First-principles data

r2SCAN+rVV10//rev-vdW-DF2 predicts that the reaction Rh(acac)* + H* → Rh* + Hacac* on Rh(111) (Hacac: acetylacetone (enol), acac: acetylacetonate) (remark: the same calculation in rev-vdW-DF2 missed its lab check; the saddle is only one stage's, and another may be higher; DFT didn't follow the whole path; the slab's lower magnetic state isn't used) has an activation barrier from the separately adsorbed reactants of 1.26 eV.
r2SCAN+rVV10 gives the reaction Ru(tmm)(CO)3 → Ru(tmm)(CO)2* + CO* (Ru(tmm)(CO)3 = tricarbonyl(trimethylenemethane)ruthenium) at a full inhibitor layer of aniline (bound by aniline → C6H6N* + ½ H2; 1.9 per nm²) on bare Ru(0001) surface (supercell area of 1.57 nm²) a reacting Ru-C distance at the transition state (shorter of two) of 2.56 Å, a reacting Ru-C distance at the transition state (longer of two) of 2.75 Å and a reacting Ru-Ru distance at the transition state of 3.00 Å.
DD-PBE0 predicts that oxygen interstitial (O_i) in a-In-Ga-Zn-O with In:Ga:Zn = 1:1:2 (site relaxing to an O–O peroxide dimer in the 0 charge state, with neighbors Zn at 2.01 Å and In at 2.17 Å on one end, Zn at 1.97 Å and In at 2.29 Å on the other) (remark: a learned potential made the glass; not checked against measurements, and a related check on crystals missed; one site in one model; includes a lasting rearrangement of the glass) has a transition level below conduction band (0/-2) of 1.32 eV and a transition level above valence band (0/-2) of 2.18 eV.
r²SCAN gives an extra K atom in amorphous Zn2SiO4 (charge +1, Fermi level at mid-gap, mean over cells' lowest sites) (remark: not checked against measurements; a learned potential made the glass) a solution energy (against bulk K) of -2.54 eV and a solution energy (against a free K atom) of -3.39 eV.
DD-PBE0 predicts that oxygen vacancy (V_O) in amorphous gallium zinc oxide with Ga:Zn = 2:1 (168-atom cell, configuration 2) (remark: a learned potential made the glass; not checked against measurements) has a transition level below conduction band (+2/0, between each charge's most stable site) of 0.80 eV.
scalar-relativistic MP2 gives an isolated Cl⁰–Mn⁰ atom pair (lowest-lying state found, measured from the free-atom dissociation limit) (remark: not checked against measurements) an interaction energy (0.2 Å apart) of 8144.3 eV, an interaction energy (0.25 Å apart) of 5159.9 eV, an interaction energy (0.3 Å apart) of 3376.8 eV, an interaction energy (0.35 Å apart) of 2297.5 eV, an interaction energy (0.4 Å apart) of 1606.9 eV and an interaction energy (0.45 Å apart) of 1151.8 eV.
r2SCAN with HSE06 band edges gives W at the Ga position in corundum-type gallium sesquioxide (remark: such peaks were too low in GaN) an emission peak if radiative (hole capture at charge +2) of 1.78 eV.
transition-state theory on PBE0-D3(BJ) on r2SCAN+rVV10 geometries gives one Xe atom in hydrogenated amorphous silicon carbonitride (SiCN:H) with 39% H (modelled as Si36N22C28H54) (remark: not checked against measurements; the glass is a bond-switching model; uncertain by an order of magnitude or more; a real film may be far more permeable) a log10 of the permeability in mol/(m s Pa) (dilute gas, 25 °C, median over 5 cells) of -35.9, a log10 of the permeability in mol/(m s Pa) (dilute gas, 200 °C, median over 5 cells) of -28.0 and a log10 of the permeability in mol/(m s Pa) (dilute gas, 400 °C, median over 5 cells) of -23.9.
GGA-PBEsol gives Pca2_1 Hf<sub>0.5</sub>Zr<sub>0.5</sub>O<sub>2</sub>:Ge with 3.12% Ge on the cation sublattice and 1.56% uncompensated O vacancies on the O sublattice (zero pressure, one Zr<sub>16</sub>Hf<sub>15</sub>GeO<sub>63</sub> SQS) (remark: not checked against measurements) a lattice constant a of 5.250 Å, a lattice constant b of 5.028 Å and a lattice constant c of 5.068 Å.
r2SCAN+rVV10 gives the reaction MoCl5 → MoCl4* + Cl* at a full inhibitor layer of trichloro(propyl)silane (bound by Si(nPr)Cl3 + H* → SiC3H7Cl2* + HCl; 2.7 per nm²) on amorphous Al2O3 with 7.2 OH per nm² (1.11 nm² cell) (remark: not checked against measurements; in the adsorbed product the ligand only bridges to the surface; one patch of a glass that a learned potential made; the slab has a lower form) a reaction energy (from the separated reactants to the adsorbed products) of 0.43 eV.
LAK on r2SCAN geometries predicts that an O atom (bonded to 2 In, 1 Ga and 1 Zn; 3.13 Å from the defect) at an O vacancy (charge +2; the missing O was bonded to 2 Ga and 2 Zn; nearest metals Ga at 2.1 Å, Zn at 2.2 Å, Zn at 2.3 Å, Ga at 2.3 Å and In at 3.4 Å) in amorphous InGaZnO4 (cooled at 3 K/ps) (remark: such values missed their lab check; a learned potential made the glass) has a quadrupole coupling C_Q of ¹⁷O of -2.81 MHz.
HSE gives AlPd<sub>2</sub> in Pnma, orthorhombic (r²SCAN meta-GGA geometry, axes labelled c, a, b from longest to shortest) a product ρλ of resistivity and mean free path (constant mean free path, along a) of 20.1 ×10⁻¹⁶ Ω m², a product ρλ of resistivity and mean free path (constant mean free path, along b) of 11.3 ×10⁻¹⁶ Ω m², a product ρλ of resistivity and mean free path (constant mean free path, along c) of 10.9 ×10⁻¹⁶ Ω m² and a product ρλ of resistivity and mean free path (constant mean free path, from the conductivity's mean over directions) of 13.0 ×10⁻¹⁶ Ω m².
transition-state theory on HSE06-D3(BJ)//r2SCAN+rVV10 predicts that the reaction MoCl5 → MoCl4* + Cl* at a full inhibitor layer of butylphosphonic acid (bound by BuPO3H2 + OH* → PC4H10O3* + H2O; 3.3 per nm²) on amorphous HfO<sub>2</sub> with 6.7 OH/nm² (1.19 nm² surface unit cell, gas-phase pressure of 10 Pa) (remark: not checked against measurements; an unconfirmed saddle; one patch of a glass that a learned potential made; with estimated vibrations) has a log10 of the rate constant of the reaction from the adsorbed state in s⁻¹ (400 °C) of 3.4.
transition-state theory on r2SCAN+rVV10 gives Mo/Cu(111) (single adatom, 1.5% biaxial compression) (remark: not checked against measurements; only a scale, as the barrier is under 3 kT) a rate per path of hopping in the easiest direction (25 °C) of 5.6e+11 s⁻¹, a rate per path of hopping in the easiest direction (100 °C) of 6.5e+11 s⁻¹, a rate per path of hopping in the easiest direction (250 °C) of 7.7e+11 s⁻¹ and a rate per path of hopping in the easiest direction (400 °C) of 8.5e+11 s⁻¹.
HISS gives O vacancy decorated with 2 H atoms near the amorphous Al<sub>2</sub>O<sub>3</sub>/amorphous InGa<sub>3</sub>Zn<sub>2</sub>O<sub>8</sub> interface (0.4 Å deep in a-Al<sub>2</sub>O<sub>3</sub>, measured from interface 2) (remark: one site in one model; a nearby site is lower; a lower state of another sort isn't counted; includes a wider rearrangement of the stack; not checked against measurements) a binding energy (positive if bound) relative to 2 free H atoms (charge 0 before and after) of 5.26 eV.
RPBE//rev-vdW-DF2 gives the dissociation step NO(a) → N(a) + O(a) on CsCl-type RuSi(110) terminated by both Ru and Si an activation barrier from the adsorbed reactant of 1.09 eV.